crystal  space group  method  result
Bi6SeO12  R-3, no. 148  GW (G0W0@r2SCAN)  calculated band gap E_g 3.30 eV
Bi2SbAs  R-3m  r2SCAN+rVV10  unscreened Drude plasma frequency ħω_p 2.85 eV; lowest principal unscreened plasma frequency 2.74 eV; lowest plasmon energy 5.52 eV; quasi-static Q_LSPR (−ε_1/ε_2) at 633 nm 6.1; fraction of incident sunlight absorbed by an opaque specimen 5 %; daylight transmission at 10 nm thickness 18 %
FeCr2V3(PO4)6  P1, no. 1  HSE06  calculated band gap E_g 2.32 eV
InHfIrO6  P42nm, no. 102  r2SCAN  max. atomic-sphere spin moment m_s 0.80 μ_B; E(best non-AM order) − E(best AM order) -22 meV per magnetic atom
LaCrFeP2  I-4m2, no. 119  r2SCAN  site-projected magnetic moment of Cr 1.88 μ_B; site-projected magnetic moment of Fe 1.73 μ_B; site-projected magnetic moment of P -0.07 μ_B
Zr2Fe12P7  P-6, no. 174  r2SCAN  unscreened Drude plasma frequency ħω_p 1.09 eV; lowest plasmon energy 22.55 eV; fraction of incident sunlight absorbed by an opaque specimen 46 %; daylight transmission at 10 nm thickness 20 %; mean imaginary part of the interband dielectric function from 800 to 2500 nm 31
C8H6N6O5  P-1, no. 2  r2SCAN+rVV10 shifted to the HSE06 gap  direct-transition absorption onset at α = 1 × 10⁴ cm⁻¹ 3.88 eV; calculated absorption onset relative to the band gap 0.06 eV; direct-transition absorption onset at α = 10 × 10⁴ cm⁻¹ 3.97 eV; linear absorption coefficient (direct transitions, 589 nm) 0.00 per μm; ideal solar cell efficiency for a 0.5 μm thick absorber with direct absorption only 0.1 %
CsTlCdBr4  P21/m, no. 11  r2SCAN+rVV10  electron effective mass along the b axis 0.98 m0; electron m* at 20° relative to the a axis 1.4 m0; effective electron mass at 7° to the [101] direction 2.4 m0
CaAg6Ge2  P4/mmm, no. 123  r2SCAN  worst-axis ρ_0λ 15.5 ×10⁻¹⁶ Ω m²
KCaBr3  Pnma  r2SCAN+rVV10  mean net atomic charge of K from Bader analysis 0.86 e; mean net atomic charge of Ca from Bader analysis 1.56 e; mean net atomic charge of Br from Bader analysis -0.81 e
Sc6NiGa5  Cmmm, no. 65  r2SCAN  calculated band gap E_g 0.00 eV
La3Cu2In  P4/mmm  r2SCAN  N_5d(E_F) of La in states/(eV·La atom) 1.06; N_4f(E_F) of La in states/(eV·La atom) 0.11; N_3d(E_F) of Cu in states/(eV·Cu atom) 0.12; N_5s(E_F) of In in states/(eV·In atom) 0.048; N_5p(E_F) of In in states/(eV·In atom) 0.36